First-principles data

[LDA] beta-InSe (space group P6_3/mmc, #194) (remark: doubtful: it includes the strain energy of another functional's geometry): energy relative to the P-6m2 structure = 1.63 meV/atom
[r2SCAN+D3(BJ)] InTe (space group C2/m) (remark: doubtful: it includes the strain energy of another functional's geometry): energy relative to the P-6m2 structure = 44.05 meV/atom
[PBE+D3(BJ)] delta-GaSe (space group P6_3mc, #186): energy relative to the P-6m2 structure = 0.33 meV/atom
[MS2] AuCu (space group Pm-3m) (remark: doubtful: it includes the strain energy of another functional's geometry): energy relative to the P-6m2 structure = -85.23 meV/atom
[PBEsol] ordered Zr0.5Ti0.5N (space group P4/mmm, #123) (remark: doubtful: it includes the strain energy of another functional's geometry): energy relative to the P-6m2 structure = -50.05 meV/atom
[r2SCAN] ordered In0.5Ga0.5N (space group Pna2_1, #33): energy relative to the P-6m2 structure = -313.1 meV/atom
[SevenNet-0 (machine-learned potential)] BN (space group Fmm2, #42) (remark: doubtful: it includes the strain energy of another functional's geometry): energy relative to the P-6m2 structure = -0.74 meV/atom
[PET-OMAD-S (machine-learned potential)] GaTe (space group R3m, #160) (remark: doubtful: it includes the strain energy of another functional's geometry): energy relative to the P-6m2 structure = -0.01 meV/atom
[PW91] TiTa (space group Cmmm) (remark: doubtful: it includes the strain energy of another functional's geometry): energy relative to the P-6m2 structure = -87.12 meV/atom
[LDA] ordered In0.5Ga0.5S (space group I4/mcm, #140), started as I4/mcm (remark: doubtful: it includes the strain energy of another functional's geometry): energy relative to the P-6m2 structure = 42.69 meV/atom
[r2SCAN+rVV10] ScAlN2 (space group I-42d): energy relative to the P-6m2 structure = -26.51 meV/atom
[MACE-MPA-0 (machine-learned potential)] Mg2Zn (space group R32, #155): energy relative to the P-6m2 structure = 1.88 meV/atom
[LAK] SiC (space group P-6m2), started as WC type (remark: doubtful: it includes the strain energy of another functional's geometry): energy relative to the P-6m2 structure = 1096 meV/atom
[PBEsol] HfS (space group Fm-3m, #225) (remark: doubtful: it includes the strain energy of another functional's geometry): energy relative to the P-6m2 structure = 395.1 meV/atom
[EAM (force field)] B2 TiCu (space group Pm-3m): energy relative to the P-6m2 structure = -66.83 meV/atom
[MACE-MPA-0 (machine-learned potential)] MoNbN2 (space group P4/mmm, #123): energy relative to the P-6m2 structure = 106.5 meV/atom
[LDA] TiV (space group Pm-3m, #221) (remark: doubtful: it includes the strain energy of another functional's geometry): energy relative to the P-6m2 structure = -98.34 meV/atom
[PBE+D3(BJ)] β-GaS (space group P6_3/mmc, #194), started as P63/mmc: energy relative to the P-6m2 structure = 0.40 meV/atom
[revTPSS] TiCo (space group Pm-3m, #221) (remark: doubtful: it includes the strain energy of another functional's geometry): energy relative to the P-6m2 structure = -443.6 meV/atom
[EAM (force field)] L11 NiCu (space group R-3m): energy relative to the P-6m2 structure = -33.45 meV/atom